DFT results

We ran PBEsol on ordered W0.5Mo0.5Si (P4mm, No. 99) and found that its elastic Debye temperature is 552.4 K.
We ran PBEsol on intermetallic Zr2TiAg (P4/mmm, No. 123) and found that its elastic Debye temperature is 306.0 K.
We ran PBEsol on Ga2Al2P3N (R3m, No. 160) and found that its elastic Debye temperature is 479.5 K.
When SrCa2Se3 (P-3m1) is calculated with LDA, the elastic Debye temperature is 317.2 K.
When BeCdSSe (R3m, No. 160) is calculated with PBEsol, the elastic Debye temperature is 285.4 K.
We ran PBEsol+U on Li5CuO4 (lithium copper oxide) (C2/m, No. 12) and found that its elastic Debye temperature is 616.6 K.
We ran PBEsol on Y6N3S2O (C2/m, No. 12) and found that its elastic Debye temperature is 517.8 K.
We ran PBEsol on InAl7N5P3 (Pm, No. 6) and found that its elastic Debye temperature is 580.7 K.
We ran PBEsol on CdAg2TiS4 (cadmium silver titanium sulfide) (I-4, No. 82) and found that its elastic Debye temperature is 190.7 K.
We ran PBEsol on SbInSe3 (R3c, No. 161) and found that its elastic Debye temperature is 124.9 K.
When TiSiO4 (I-4m2, No. 119) is calculated with LDA, the elastic Debye temperature is 453.7 K.
When CsKTe (cesium potassium telluride) (P42/mmc, No. 131) is calculated with SG4, the elastic Debye temperature is 103.8 K.